First-principles data

Within r2SCAN+rVV10//rev-vdW-DF2, the reaction CH3CH2CH2CH* → CH3CH2CH2C* + H* on Si-terminated ZrSi2(021) (axes c < a < b) (remark: the same calculation in rev-vdW-DF2 missed its lab check) is found to have a reaction barrier measured from the adsorbed reactant of 0.86 eV.

A titanium interstitial in 4H-SiC (in its lowest form at each charge) was studied in DD-r2SCAN (remark: the spin is unsure; not checked against measurements), where its Ω_rel at q = 0 equals 12.8 Å3, its biaxial strain coefficient of the formation energy, (001) plane, tensile strain positive, charge state q = 0 equals -482 meV/%, its minimum ∂E_form/∂ε over orientations, uniaxial tension along [100] with lateral relaxation, charge state 0 equals -248 meV/% and its maximum ∂E_form/∂ε over orientations, uniaxial tension along [100] with lateral relaxation, charge state 0 equals -165 meV/%.

NH3 adsorbed on bare Pt(111) (coverage 0.94 per nm², intact) was studied in r2SCAN+rVV10, where its energy cost of deforming the surface to its adsorbed geometry equals 0.05 eV, its adsorbate strain energy (distortion/interaction analysis) equals 0.02 eV, its adsorbate-surface interaction energy relative to the deformed fragments equals -1.38 eV, its E_c^nl contribution to E_ads equals -0.20 eV, its ΔE_ZPE on adsorption equals 0.12 eV and its ω_max of the adsorbate (harmonic) equals 3544 cm^-1.

An O atom (neighbours Zn at 1.95 Å (which has 4 O), Zn at 2.00 Å (4 O), Zn at 2.05 Å (4 O), In at 2.06 Å (6 O)) in underdense amorphous InGaZnO4 of density 4.75 g/cm³ (defect-free, quenched sample 3, 1 eV broadening, energy scale calibrated to ZnO's measured peak) was studied in r2SCAN with a full core hole (remark: such values missed their lab check; a learned potential made the glass), where its oxygen K-edge absorption peak energy (5th of 5 peaks) equals 546.7 eV.

Within B3LYP-D4/C-PCM, the transition state in the aqueous cleavage of the Si-Si bond of SiH2(SiH3)-SiH3 (a cluster model of silicon) by H3PO4 (3 further explicit waters, etchant at 1 mol/L, direct path with no adduct; at this point: Si-O forms, Si-Si breaks and 2 H transfers) is found to have a Si–Si distance to the leaving group of 3.370 Å, an imag. freq. (abs. value) of 212 cm^-1, a bond-forming Si–O distance of 1.732 Å and a ∠(forming bond, bond to LG) of 178 °.

the gas-phase reaction between SiH2Cl2 and SiCl3 yielding SiH2Cl and SiCl4 by abstraction was studied in ωB97M-V//ωB97X-D3(BJ) (remark: this method missed its lab check on activation energies), where its ΔH‡(298 K) relative to separated reactants on the doublet surface equals 74.5 kJ/mol.

Within r2SCAN, an O atom (bonded to 1 In and 2 Ga; 3.58 Å from the defect) at an O vacancy holding two H (charge 0; as two H on metals; the missing O was bonded to 3 In; nearest metals In at 2.0 Å, In at 2.2 Å, In at 2.3 Å, Ga at 3.0 Å and Zn at 3.1 Å) in a-In–Ga–Zn–O with cation ratio In:Ga:Zn = 4:2:3 (remark: such values missed their lab check; a learned potential made the glass) is found to have a ¹⁷O quadrupole coupling constant (C_Q) of 5.27 MHz and an EFG tensor asymmetry of 0.27.

MoO2Cl2 adsorbed on a full inhibitor layer of methanesulfonic acid (bound by MeSO3H + OH* → CH3SO3* + H2O; 3.4 per nm²), less one molecule per cell, on OH-terminated amorphous SiO2 (4.1 OH nm⁻²) (1.45 nm² cell, gas at 10 Pa) was studied in transition-state theory on HSE06-D3(BJ)//r2SCAN+rVV10 (remark: not checked against measurements; one patch of a glass that a learned potential made; the slab has a lower form; with estimated vibrations), where its lg θ_eq for molecular adsorption at 400 °C, with no reactions considered equals -7.1.

anion dissociation (MoO2(OH)2⁻ → MoO(OH)2 + O⁻, gas phase) was studied in ωB97M-V//ωB97X-D3(BJ) (remark: not checked against measurements; unsure, as CCSD(T) disagrees; a ground state's spin is unsure), where its D(0 K) equals 6.40 eV.

Vacancy-assisted silicon migration in ZrN (Fm-3m) (on Zr's site, paired with a vacancy of Zr) was studied in PBEsol on r2SCAN geometries (remark: not checked against measurements), where its vacancy–solute binding energy, positive for attraction equals 0.32 eV.

Within scalar-relativistic r2SCAN, an isolated pair of neutral Rb and Rh atoms (lowest electronic state found, classical scattering by the repulsive part of the potential, Rh striking Rb at rest, by laboratory energy) (remark: not checked against measurements) is found to have a nuclear stopping cross section at 220 eV of 500 eV Å², a nuclear stopping cross section at 661 eV of 984 eV Å², a nuclear stopping cross section at 2204 eV of 1860 eV Å² and a nuclear stopping cross section at 6612 eV of 2900 eV Å².

Within PBEsol + Kubo-Greenwood, amorphous solid VSi2 (melt-quenched, atoms at rest) (remark: the same calculation in r2SCAN missed its lab check on glasses; such Si-rich glasses come out far too low; not fully relaxed; a learned potential made the glass) is found to have a residual resistivity ρ_0 of 198 micro-ohm cm.

Within HSE06 ΔSCF on r2SCAN geometries, the nearest metal to an H on metal at interstitial H (charge -1) in a-In–Ga–Zn–O with cation ratio In:Ga:Zn = 2:2:1 (remark: not checked against measurements; a learned potential made the glass; without the cell's charged background, about 0.2 eV higher per unit of positive charge; some sites include a lasting rearrangement of the glass; most sites probably have a lower form) is found to have a Ga 2p BE shift vs. the defect-free film's Ga mean (average of 10 Ga sites) of -0.16 eV, a Ga 2p binding energy minus its mean value in the defect-free film (minimum over 10 Ga sites) of -0.46 eV, a highest Ga 2p core-level shift among 10 Ga sites, relative to the mean Ga 2p binding energy of the defect-free film of 0.33 eV, a ΔBE(Ga 2p) vs. the defect-free film's Ga mean, avg. of the 3 sites bonded to 3 O + 1 H of -0.07 eV, a ΔBE(Ga 2p) vs. the defect-free film's Ga mean, avg. of the 6 sites bonded to 4 O + 1 H of -0.17 eV and a Zn 2p BE shift vs. the defect-free film's Zn mean (average of 7 Zn sites) of -0.02 eV.

an extra Al atom in amorphous InGaZnO4 (Fermi level at mid-gap) was studied in r2SCAN+rVV10 on r2SCAN geometries (remark: not checked against measurements; a learned potential made the glass), where its energetically favored charge state equals 3 e.

Zr5Sb3Se (P6_3/mcm) (r2SCAN structure) was studied in r2SCAN + Boltzmann transport with a constant mean free path (remark: this method missed its lab check), where its ordinary R_H (B ∥ a, B → 0, 295 K) equals -1.29 ×10⁻¹⁰ m³/C, its R_H (ordinary, B → 0, B ∥ c, T = 295 K, negative if electron-like) equals 8.50 ×10⁻¹⁰ m³/C and its low-field ordinary Hall constant at 295 K, averaged over field directions (positive if hole-like) equals 1.98 ×10⁻¹⁰ m³/C.

the loss of one H atom from adsorbed CH2C(O)CHC(CH)O to the Ru(0001) surface, leaving CH2C(O)CHC(C)O* and H* was studied in harmonic transition-state theory on RPBE//rev-vdW-DF2, where its log10 of the forward rate coefficient in s⁻¹ at 200 °C equals 9.4, its log10 of the forward rate coefficient in s⁻¹ at 300 °C equals 10.1, its log10 of the forward rate coefficient in s⁻¹ at 400 °C equals 10.5 and its log10 k_b (s⁻¹ per site, unit coverages) at 300 °C equals 7.6.

Ni4LaSi (Cmmm) (r2SCAN structure, axes c < a < b) was studied in PBEsol + Boltzmann transport with a constant mean free path (remark: not checked against measurements), where its orbital contribution to the transverse MR ratio (3-axis avg., B·λ = 100 T·nm) equals 1.6 %, its orbital contribution to the transverse MR ratio (3-axis avg., B·λ = 1000 T·nm) equals 42 %, its longitudinal orbital magnetoresistance Δρ/ρ at Bℓ = 100 T nm, averaged over three axes equals 1.0 % and its longitudinal orbital magnetoresistance Δρ/ρ at Bℓ = 1000 T nm, averaged over three axes equals 25 %.

Within scalar-relativistic Hartree-Fock, the boron–krypton neutral-atom pair in isolation (lowest electronic state found, head-on collision, by centre-of-mass energy) (remark: not checked against measurements) is found to have a r_min(E = 1 eV) of 2.268 Å, a r_min(E = 3 eV) of 1.801 Å, a r_min(E = 10 eV) of 1.386 Å, a r_min(E = 30 eV) of 1.108 Å, a r_min(E = 100 eV) of 0.817 Å and a r_min(E = 300 eV) of 0.566 Å.

Within transition-state theory on optB88-vdW//r2SCAN+rVV10, the reaction Mo(NMe2)4 → C8H23MoN4* + H* (by C-H scission; Mo(NMe2)4 = tetrakis(dimethylamido)molybdenum) on W(110) (clean surface) (1.13 nm² cell, gas at 10 Pa) (remark: r2SCAN+rVV10 missed its lab check on sticking probabilities; a lower, reacted state exists; other bonds change too; the adsorbed molecule has a nearly broken bond; with estimated vibrations) is found to have an Arrhenius activation energy of the reaction from the adsorbed state at 250 °C of 0.51 eV and a log10 k_fwd (k_fwd in s⁻¹, adsorbed reactant) at 250 °C of 8.1.

the gas-phase reaction [CH3][N]1[SiH]2[N]([CH3])[C]12[CH3] → [CH3][N]1[SiH]2[N][C]12[CH3] + CH3 was studied in ωB97M(2)//PBE0-D3(BJ), where its enthalpy of reaction at 298 K equals 282.8 kJ/mol.

a single Ir adatom on Mo(110), with half a layer of O in threefold hollows (2×1) was studied in transition-state theory on rev-vdW-DF2 with r2SCAN+rVV10's prefactor (remark: the same calculation in r2SCAN+rVV10 missed its lab check on barriers; the adatom is metastable, as it's lower once it enters or rearranges the surface; the prefactor is assumed, and may be tenfold off), where its adatom hop rate per path along the second-easiest diffusion direction at 25 °C equals 2.8e-15 s⁻¹, its adatom hop rate per path along the second-easiest diffusion direction at 100 °C equals 7e-10 s⁻¹, its adatom hop rate per path along the second-easiest diffusion direction at 250 °C equals 0.0010 s⁻¹ and its adatom hop rate per path along the second-easiest diffusion direction at 400 °C equals 2.6 s⁻¹.

Within r2SCAN, the V_Si–Cl complex in NiSi (Pnma) (Cl next to 6 Ni) is found to have a Bader charge on Cl of -0.55 e and a Bader atomic volume of chlorine of 15.2 Å3.

C2H4/Ir(211) (1.09 nm² cell) was studied in rev-vdW-DF2 (remark: lies above a mixture of thinner and denser layers in rev-vdW-DF2), where its WF at 4.6 per nm² equals 4.38 eV and its mean net charge per adsorbate from Bader analysis, coverage 4.6 per nm² equals -0.13 e.

Within r2SCAN, a vacancy of O in HfSiO4 (I41/amd) (net spin 0 μB at charge -2 and 1 μB at charge -3) (remark: the spin is unsure; a lower electronic state was found) is found to have a configuration-coordinate difference ΔQ between the q = -2 and q = -3 equilibrium geometries of 1.80 amu^½ Å and a maximum displacement of any atom between the q = -2 and q = -3 geometries of 0.11 Å.

A Cl atom (in Cl3Mo; bonded to Mo) of the adsorbed product of the step MoCl4* → MoCl3* + Cl* (earlier: MoCl5 dissociates at its bond to Cl) on bare Co(0001) slab (coverage 1.19 per nm²) was studied in r2SCAN ΔSCF on r2SCAN+rVV10 geometries (remark: not checked against measurements; the product may have lower forms), where its Cl 2p3/2 binding energy shift relative to Cl bonded to H in gas-phase HCl (work function of the adsorbate-free surface added) equals -4.12 eV, its Cl 2p3/2 CLS in the initial-state approximation, relative to Cl bonded to H in gas-phase HCl, after addition of the adsorbate-free slab's work function equals 0.30 eV and its final-state contribution to the Cl 2p3/2 core-level shift relative to Cl bonded to H in gas-phase HCl, with the work function of the adsorbate-free surface added equals -4.42 eV.

Within HISS, N on O's site in amorphous In-Zn oxide (In:Zn = 1:2) (at an O site originally bonded to Zn at 2.00 Å, In at 2.08 Å, Zn at 2.09 Å, In at 2.09 Å, Fermi level at the conduction band minimum, against ½N2 and ½O2) (remark: a learned potential made the glass; not checked against measurements, and a related check on crystals missed; a single hole may be bound too weakly; one site in one model; may include the glass's own relaxation; includes a lasting rearrangement of the glass) is found to have an E^f (q = 0) of 4.73 eV.

substitutional Sn on the Ta site in amorphous Ru50Ta50 (mean over sites) was studied in r2SCAN (remark: not checked against measurements; a learned potential made the glass; only 2 sites gave a value; sites were chosen for an easy hop of the host's atom), where its dopant–vacancy pair binding energy, adjacent Ta vacancy, positive if attractive equals 0.24 eV and its migration barrier into a neighboring Ta vacancy equals 0.32 eV.

Within transition-state theory with Eckart tunneling on PW6B95-D3(BJ)//ωB97X-D3(BJ), the gas-phase reaction HfCl4 + SiH(OSiH3)3 → HfHCl3 + SiCl(OSiH3)3 (second reactant: a molecular model of a hydride; surface modeled: silica) (remark: not checked against measurements; another of the model's groups binds in the highest saddle, which may lie too low) is found to have a log₁₀ of the rate coefficient in cm³ molecule⁻¹ s⁻¹ at 100 °C in the high-pressure limit of -23.6, a log₁₀ of the rate coefficient in cm³ molecule⁻¹ s⁻¹ at 200 °C in the high-pressure limit of -22.0, a log₁₀ of the rate coefficient in cm³ molecule⁻¹ s⁻¹ at 300 °C in the high-pressure limit of -20.9 and a log₁₀ of the rate coefficient in cm³ molecule⁻¹ s⁻¹ at 400 °C in the high-pressure limit of -20.1.

Within r2SCAN ΔSCF, substitutional yttrium in diamond cubic Si (Fd-3m) (charge +1, atom: Si with 4 Si at 2.35 to 2.38 Å, 3.7 Å from the defect) (remark: such values missed their lab check; one k-point can split like atoms by about 0.3 eV; the frozen core may make Si's shifts 10 to 20% too large) is found to have a Si 2p XPS chemical shift relative to the defect-free host of 0.55 eV, an initial-state term of ΔE_B(Si 2p) (defective minus perfect crystal) of 0.60 eV and a ΔE_B(Si 2p) due to final-state effects (vs. the pristine host) of -0.05 eV.

An N atom (bonded to 2 C and Si; one of 2 alike) of gaseous bis(dimethylamino)dimethylsilane (SiMe2(NMe2)2) (isolated molecule) was studied in PBEsol ΔSCF on r2SCAN+rVV10 geometries, where its binding energy E_b of the nitrogen 1s level with respect to the vacuum level on a scale anchored to one measured peak equals 403.81 eV and its N 1s binding energy shift relative to N bonded to 3 H in gas-phase NH3 equals -1.71 eV.

the gas-phase reaction [Mo(OH)5]2 → 2 Mo(OH)5 was studied in a collision-limit estimate on PBE0-D3(BJ) (remark: not checked against measurements; a ground state's spin is unsure; at the collision or kT/h limit), where its upper bound on log10(k∞/s⁻¹) at 200 °C equals 13.0 and its upper bound on log10(k∞/s⁻¹) at 300 °C equals 13.1.

Within HSE06+rVV10 on r2SCAN+rVV10 geometries, Cs adatom on a free-standing 1H-MoS2 monolayer containing a single top-layer S vacancy (remark: the same calculation in r2SCAN+rVV10 missed its lab check) is found to have an E_ads at the most favorable site, referenced to the isolated atom, positive for binding of 3.39 eV, a saddle-point energy for passing through, measured from the free-atom limit of 7.79 eV, an energy of the most strongly bound site measured from the adatom state on the pristine sheet of -1.22 eV and an energy difference between the penetration transition state and an adatom on the pristine sheet, positive if the transition state is higher of 9.97 eV.